Calculated properties

At the r²SCAN level, Heusler Ru2FeSi shows a volume per atom of 13 Å^3/atom.
At the r2SCAN+rVV10 level, TiP2O7 in Pc (gap: HSE06, wavelength: 589, thickness: 500) shows a computed Kane parameter E_p for the transition across the lowest direct bandgap of 0.00 eV.
According to r²SCAN, Hf2MoRe in Fm-3m, no. 225 has a ρ of 14.98 g/cm^3, an energy relative to competing phases of 122 meV per atom, a cohesive energy of 6.61 eV atom⁻¹ and a DOS at the Fermi level of 1.27 per eV per atom.
At the HSE06 level, Li3LaAt6 in C2/m, no. 12 shows a computed E_gap of 3.5 eV.
According to r²SCAN, Ba4CaCo2N4 in P2_1/c, no. 14 has a formation energy of -0.6 eV atom⁻¹.
At the r²SCAN level, silver niobate (AgNbO3) in Pbcm, no. 57 shows a lattice thermal conductivity along the most conductive direction at 300 K (BTE, r2SCAN) of 4.05 W/mK.
At the r²SCAN level, RbInTe2 in I4/mcm, no. 140 shows an ε_∞ of 6.43.
At the r2SCAN+U level, FeTi6TaO16 in C2/m, no. 12 shows a shear modulus of 116 GPa and a Young's modulus of 298 GPa.